{"compound": "amorphous SiO2 with 4.1 F per nm²", "system": "reaction F* + Hf(MeCp)2Me(OMe) → Me* + Hf(MeCp)2F(OMe) (Hf(MeCp)2Me(OMe) = methoxo(methyl)bis(methylcyclopentadienyl)hafnium), 1.45 nm² cell", "method": "r2SCAN+rVV10", "remark": "this method missed its lab check on barriers; a lower path may exist; one patch of a glass that a learned potential made; the slab has a lower form", "transition-state energy (relative to the separated reactants) [eV]": 0.31}